Computed values

Crystal, System, Functional, Remark, Result
bare α-Al2O3(0001), "F atom (bonded to Mo; F-Mo 1.85 Å) of intact adsorbed MoF6, coverage 0.73 per nm²", r2SCAN on r2SCAN+rVV10 geometries, "partly dissociated, with a bond stretched by over 18%; at best metastable, as a reacted form is lower; a bond of the surface opens; less sure, as electrons probably drifted into a level that the hole pulls down; a charge-transfer final state, so the main line may lie higher", "Bader charge on F in the core-hole state, including the charge of the hole 0.06 e; extra electrons in the adsorbate's Bader volumes with the core hole relative to the ground state (overestimate of charge transfer) 0.49"
fluorine-passivated Si(100)-2×1 surface with a single F on every dimer atom, "surface F atom (bonded to Al of the adsorbate; 0.7 Å below the adsorbate-free surface's top heavy atom) beside reacted AlMe2Cl (split into CH3AlClF (with F from the slab, on F) and CH3 (on Si)), surface coverage 0.85 nm⁻²", r2SCAN on r2SCAN+rVV10 geometries, other products may be lower, "ground-state q_Bader(F) -0.87 e; Bader charge on F in the core-hole state, including the charge of the hole -0.05 e"
"hydroxylated monoclinic HfO2(-111), with 2.3 terminal OH and 2.3 bridging OH per nm²", "F atom (bonded to C; one of 3 alike) of intact adsorbed CF4, coverage 0.76 per nm²", r2SCAN on r2SCAN+rVV10 geometries, -, "ground-state q_Bader(F) -0.65 e; Bader charge on F in the core-hole state, including the charge of the hole 0.08 e; extra electrons in the adsorbate's Bader volumes with the core hole relative to the ground state (overestimate of charge transfer) 0.05; spread of the F 1s initial-state shifts across like atoms (highest minus lowest) 0.10 eV"
"dried amorphous SiO2 substrate with exposed, strained silicon sites and 1.4 × 10¹⁴ free OH groups per cm²", "F atom (in ClF; bonded to Cl) of reacted ClF3 (split into ClFO (with O from the slab, with no bond to the surface) and 2 × F (on Si)), surface coverage 0.69 nm⁻²", r2SCAN on r2SCAN+rVV10 geometries, "one small patch, and a learned potential made the glass; the surface is metastable, as it has a lower form; other products may be lower; less sure, as electrons probably drifted into a level that the hole pulls down", "Bader charge on F in the core-hole state, including the charge of the hole 0.12 e; extra electrons in the adsorbate's Bader volumes with the core hole relative to the ground state (overestimate of charge transfer) 0.36"